Computed values

crystal  case  method  remark  result
amorphous Al$_{2}$O$_{3}$ with a surface fluorine density of 7.2 nm⁻²  O atom (bonded to H and C; donating an H bond to F) of intact adsorbed acetic acid, coverage 0.90 × 10¹⁴ cm⁻²  r²SCAN+rVV10  one small patch, and a learned potential made the glass; the surface is metastable, as it has a lower form  bond length O-H 0.99 Å; bond length O-C 1.29 Å; hydrogen-bond length from H to its acceptor (donated to F) 1.73 Å; height above the adsorbate-free surface's top heavy atom 1.0 Å
(101)-oriented α-cristobalite SiO$_{2}$ with a single-silanol surface concentration of 4.9 × 10¹⁴ cm⁻²  surface O atom (bonded to H and Si, and to Al of the adsorbate; donating an H bond to O; 0.1 Å below the adsorbate-free surface's top heavy atom) beside the adsorbed product of the step O-H* + AlCl3 → O-AlCl2* + HCl, coverage 0.61 × 10¹⁴ cm⁻²  r²SCAN+rVV10  the product may have lower forms  bond length O-H 0.98 Å; bond length O-Si 1.70 Å; bond length O-Al (to the adsorbate) 1.91 Å; hydrogen-bond length from H to its acceptor (donated to O) 2.09 Å
amorphous InGaZnO$_{4}$ with a surface OH density of 6.9 nm⁻²  surface O atom (bonded to H and Ga, and to Ga of the adsorbate; donating an H bond to O; level with the adsorbate-free surface's top heavy atom) beside intact adsorbed GaMe3, coverage 0.86 × 10¹⁴ cm⁻²  r²SCAN+rVV10  one small patch, and a learned potential made the glass; the surface is metastable, as it has a lower form; at best metastable, as a reacted form is lower  bond length O-H 0.98 Å; bond length O-Ga 1.81 Å; bond length O-Ga (to the adsorbate) 2.06 Å; hydrogen-bond length from H to its acceptor (donated to O) 1.87 Å
monoclinic HfO$_{2}$(-111) hydroxylated to 2.3 bridged and 2.3 terminal OH groups/nm²  surface O atom (bonded to H and 2 Hf; 0.3 Å below the adsorbate-free surface's top heavy atom) beside the adsorbed product of the step O-H* + Hf(OtBu)4 → O-Hf(OtBu)3* + tBuOH, coverage 0.76 × 10¹⁴ cm⁻²  r²SCAN+rVV10  the product may have lower forms  bond length O-H 0.96 Å; shortest bond length O-Hf 2.23 Å; longest bond length O-Hf 2.28 Å